formula & system & method & remark & result \\
\hline
amorphous GeSe2 & one triplet O2 molecule, at one cell's bottleneck, in a ring of 10 Ge and 10 Se atoms, centred 2.5 Å from the nearest atom of the undisturbed glass, closest contact O to Se 2.89 Å & PBE0-D3(BJ) on r2SCAN+rVV10 geometries & not checked against measurements; a learned potential made the glass; the search can miss sites where the gas takes an electron or reacts; the top is approximate, as no saddle converged & E$_{a}$ for permeation (highest transition state on the easiest route through the glass vs. the free gas) 0.34 eV; E$_{a}$ for diffusion (highest transition state on the easiest route through the glass vs. the most stable site) 0.51 eV \\
MgAl$_{2}$O$_{4}$ in the amorphous state & one triplet O2 molecule & PBE0-D3(BJ) on r2SCAN+rVV10 geometries & not checked against measurements; a learned potential made the glass; the search can miss sites where the gas takes an electron or reacts; for the intact gas, which may also react with the glass; in some cells the gas is partly an ion, which semilocal DFT favours, or some of the gas's spin passes to the glass, or one of the path's saddles is unconfirmed, so the barrier may be too low, or a lower path may be missing, or what the saddle joins is unconfirmed, or another electronic state may be lower, or the top is approximate, as no saddle converged, or the gas reacts beyond the saddle, or the barrier is only a lower bound for its path & median of E$_{TS}$ − E$_{gas}$ for permeation over 5 cells (TS: highest point of the easiest path through the glass, gas: free-gas reference state) 3.63 eV; energy barrier for diffusion along the easiest path through the glass (highest point minus lowest-energy site, median of 5 supercells) 2.79 eV \\